DFT results

In2Ga2P3As (space group Cmm2)
functional: hybrid DFT (HSE06)
remark: doubtful: the result may have an error that comes from the set-up or the analysis
Young's modulus (Hill average): 108.3 GPa

AlCs2H4F (space group P4/mmm)
functional: hybrid DFT (HSE06)
remark: doubtful: the result may have an error that comes from the set-up or the analysis
Young's modulus (Hill average): 31.11 GPa
elastic constant C11: 32.24 GPa
elastic constant C12: -6.04 GPa
elastic constant C13: 8.95 GPa